Computed values

[r2SCAN+D4] triclinic BaZnP2O7 (P-1, no. 2), point defect Rb_{Ba}, 1 of 4 replaced: M_tot per cell = 1 μB, maximum local spin moment = 0.075 μB
[LDA] FeC6N6H8O2 (C2/m), S substituting for O, 1 in 4: M_tot per cell = 8 μB, maximum local spin moment = 3.476 μB